First-principles data

α-cristobalite SiO2(101) surface with a single-silanol density of 4.9 nm⁻², reaction O-H* + Ru(tmm)(CO)3 → O-Ru(CO)3(tmm·H)* (Ru(tmm)(CO)3 = tricarbonyl(trimethylenemethane)ruthenium), 1.63 nm² cell / rev-vdW-DF2//r2SCAN+rVV10 (remark: r2SCAN+rVV10 missed its lab check on barriers; the saddle may be that of another motion) / activation barrier (from the adsorbed state) 1.10 eV / transition-state energy (relative to the separated reactants) 0.60 eV
a-HfO2 slab with 6.7 surface OH per nm², Hf(NO3)4 adsorbed on a full inhibitor layer of (dimethylamino)trimethylsilane (bound by SiMe3(NMe2) + H* → SiC3H9* + C2H7N; 2.5 per nm²), less one molecule per cell,, 1.19 nm² cell, gas at 10 Pa / transition-state theory on HSE06-D3(BJ)//r2SCAN+rVV10 (remark: not checked against measurements; one patch of a glass that a learned potential made; with estimated vibrations) / log10 of the equilibrium fractional coverage by the intact molecule, ignoring reactions (250 °C) 0.0
(0001) face of ruthenium with atomic oxygen adsorbed in one of every four hcp hollows (2×2 periodicity), (cyclopentadienyl)tris(dimethylamido)hafnium adsorbed, 1.01 nm² cell / r2SCAN+rVV10 (remark: not checked against measurements; crowded by its periodic images; the adsorbed molecule has a nearly broken bond) / molecular adsorption energy (negative if bound) -2.56 eV
bare W(110), tetrakis(dimethylamido)hafnium adsorbed on a full inhibitor layer of diethyl disulfide (bound by Et2S2 → 2 C2H5S*; 2.7 per nm²), 1.48 nm² cell, gas at 10 Pa / transition-state theory on r2SCAN+rVV10 (remark: not checked against measurements; with estimated vibrations) / log10 of the equilibrium fractional coverage by the intact molecule, ignoring reactions (250 °C) -9.1
bare TiN(100), H2 adsorbed on a full inhibitor layer of benzotriazole (bound by benzotriazole → C6H4N3* + ½ H2; 5.0 per nm²), 1.78 nm² cell / r2SCAN+rVV10 / shortest distance from the molecule's H to the surface's Ti 2.09 Å / net Bader charge of the adsorbed molecule -0.01 e